{"formula": "HfZrO4", "sg": "Pc", "case": "F on O's site next to interstitial H, polar orthorhombic phase, Hf and Zr in alternate (001) planes, charge 0, on the O site with 2 Zr at 2.04 to 2.16 Å and 1 Hf at 2.13 Å", "xc": "DFT (r2SCAN)", "remark": "such values missed their lab check, which had only other elements", "initial-state Zr 3d core-level binding energy shift relative to the pristine crystal for an atom 2.1 Å from the defect center [eV]": 0.02, "initial-state Zr 3d core-level binding energy shift relative to the pristine crystal for an atom 2.2 Å from the defect center [eV]": 0.46, "initial-state Hf 4f core-level binding energy shift relative to the pristine crystal for an atom 2.5 Å from the defect center [eV]": 0.14, "initial-state Hf 4f core-level binding energy shift relative to the pristine crystal for an atom 2.9 Å from the defect center [eV]": -0.15, "initial-state Zr 3d core-level binding energy shift relative to the pristine crystal for an atom 3.2 Å from the defect center [eV]": 0.05, "initial-state Hf 4f core-level binding energy shift relative to the pristine crystal for an atom 4.8 Å from the defect center [eV]": -0.23}
{"formula": "the reaction CH3CH2OH* → CH3CH2O* + H* on Mo(110) precovered with 10.7 F per nm²", "case": "1.12 nm² cell", "xc": "harmonic transition-state theory on rev-vdW-DF2", "remark": "this method missed its lab check on clean surfaces' barriers; the layer has a lower arrangement that the search missed; the barrier may be too high, as the path starts above the reactants' lowest state", "log₁₀ of the forward rate constant kf (s⁻¹) at 200 °C": 6.5, "log₁₀ of the forward rate constant kf (s⁻¹) at 300 °C": 7.7, "log₁₀ of the forward rate constant kf (s⁻¹) at 400 °C": 8.6, "log10 of the reverse reaction rate per site in s⁻¹ at unit coverages and 300 °C": -2.3}
{"formula": "electron-impact fragmentation of CFBrI2 gas into the cation CFBrI⁺ and the atomic anion I⁻", "xc": "CCSD(T)//ωB97X-D3(BJ)", "remark": "not checked against measurements", "Eth (thermochemical, 0 K) [eV]": 6.69}
{"formula": "an antiparallel bilayer of PtSe2 on ZrS2 with its upper layer shifted 5/12 of the cell's long diagonal from AbC CbA stacking", "case": "sites lettered from the bottom, anions in capitals, strained to a common lattice, AbC AcB is at 1/3", "xc": "r²SCAN+rVV10", "remark": "not checked against measurements", "E_tot − E_tot(AbC AcB stacking) [meV per unit cell]": 10.29, "interlayer spacing d (between the facing atomic planes) [Å]": 3.133, "ΔV (top vacuum − bottom vacuum) [mV]": 26.2}
{"formula": "amorphous Al2O3 with 7.2 F per nm²", "case": "reaction Al* + 3 F* + TMEDA(g) → Al vacancy + AlF3(TMEDA)(g) (TMEDA = tetramethylethylenediamine) at a top Al atom (originally bonded to 2 O and 2 F), 1.11 nm² cell", "xc": "RPBE//r²SCAN+rVV10", "remark": "not checked against measurements; one patch of a glass that a learned potential made; the surface is metastable, as it has a lower form", "net reaction energy per atom removed [eV]": 0.43}
{"formula": "single As_Si defect 3.2 Å beneath the Si-terminated Mo3Si(110) surface", "xc": "r²SCAN+rVV10 on rescaled rev-vdW-DF2 geometries", "remark": "the same calculation in rev-vdW-DF2 missed its lab check on pure metals", "formation energy of substitutional As at the Si site relative to AsH3(g) − 3/2 H2(g) and Si(s) [eV]": 0.47}
{"formula": "3-cation-layer rutile (P42/mnm) TiO2(110) slab in vacuum", "case": "pristine surface", "xc": "r²SCAN+rVV10", "remark": "not checked against measurements", "mid-film cation–anion polar displacement (in-plane magnitude) [Å]": 0.069, "magnitude of the cation off-centring relative to the anions, perpendicular to the surface, at the centre of the film [Å]": 0.000}
{"formula": "surface-bound Si atom on Al-terminated Al3Ta(110)", "xc": "r²SCAN+rVV10//rev-vdW-DF2", "remark": "the same calculation in rev-vdW-DF2 missed its lab check", "energy of formation from SiH4(g) and H2(g) [eV]": 0.48}
{"formula": "α-cristobalite SiO2(101) with single silanols (one OH per surface Si) at 4.9 per nm²", "case": "reaction O-AlMe2* + N2O → O-AlMe(OMe)* + N2 (oxidant's insertion; following O-H* + AlMe3 → O-AlMe2* + CH4; the grafted Al is bonded to one O and one OH of the surface), surface cell area 1.63 nm²", "xc": "r²SCAN+rVV10", "R(Al-O) in the transition-state geometry, new bond [Å]": 1.91, "R(C-O) in the transition-state geometry, new bond [Å]": 2.24, "TS bond length of the Al–C bond that is cleaved [Å]": 2.11, "TS bond length of the O–N bond that is cleaved [Å]": 1.50, "νi(TS), lower bound [cm^-1]": 754}
{"formula": "gas-phase reaction Zr(NMe2)3(OiPr) → Zr(NMe2)3 + OiPr", "xc": "CCSD(T)//PBE0-D3(BJ)", "remark": "not checked against measurements", "bond-breaking enthalpy at 298 K [kJ/mol]": 496.7}
{"formula": "gaseous MoCl5(NH2)⁺", "case": "doublet, rearranged, cation of: amidopentachloromolybdenum", "xc": "ωB97X-D3(BJ)", "zero-point vibrational energy (ZPVE) [eV]": 0.894}
{"formula": "Si-terminated NbSi2(10-12) with one Nb atom 0.7 Å below the surface replaced by O", "case": "oxygen relaxes away from the ideal site", "xc": "rev-vdW-DF2", "remark": "a host atom moved far off its site; metastable, as the impurity lies lower away from the site", "vertical position of O above the clean surface's outermost atoms [Å]": -1.32, "off-site displacement of O [Å]": 1.39, "nearest-neighbor O–Si distance [Å]": 1.76, "O Bader charge [e]": -1.63, "greatest distance moved by a host atom [Å]": 1.24}
{"formula": "(CH3)2NNH2* → N(CH3)2* + NH2* on W(110)", "xc": "optB88-vdW//rev-vdW-DF2", "remark": "the same calculation in rev-vdW-DF2 missed its lab check", "forward activation barrier from the adsorbed reactant [eV]": 0.25, "transition-state energy relative to the gas-phase reactant [eV]": -1.63}
{"formula": "clean NiSi(010) (Pnma setting, b the shortest axis)", "case": "Cl atom (bonded to B) of intact adsorbed BCl3, adsorbate coverage of 0.89 per nm²", "xc": "r²SCAN ΔSCF on r²SCAN+rVV10 geometries", "remark": "not checked against measurements; the thin slab distorts; the surface is metastable, as it has a lower form; at best metastable, as a reacted form is lower", "Cl 2p3/2 binding energy plus the adsorbate-free surface's work function minus the 2p3/2 binding energy of Cl bonded to B in gaseous BCl3 [eV]": -2.91, "Cl 2p3/2 initial-state shift vs. B-bound Cl in BCl3(g), adsorbate-free surface work function added [eV]": -0.77, "final-state effect on the Cl 2p3/2 core-electron binding energy shift from Cl bonded to B in gaseous BCl3, with energy scales aligned by adding the adsorbate-free surface's work function [eV]": -2.14}
{"formula": "wurtzite GaN with B on 4.17% of the cation sites", "case": "(0001) film at +2% biaxial strain, one quasi-random Ga46B2N48 cell", "xc": "DFT (LDA)", "remark": "not checked against measurements", "a-axis length [Å]": 3.189, "c-axis length [Å]": 5.051}
{"formula": "gas-phase reaction GaCl2(NEtMe) → GaHCl2 + MeN=CHMe", "xc": "transition-state theory on PBE0-D3(BJ)", "remark": "not checked against measurements", "log10 k_uni (s⁻¹) in the high-pressure limit at 200 °C": -5.1, "log10 k_uni (s⁻¹) in the high-pressure limit at 300 °C": -1.9, "log10 k_uni (s⁻¹) in the high-pressure limit at 400 °C": 0.3}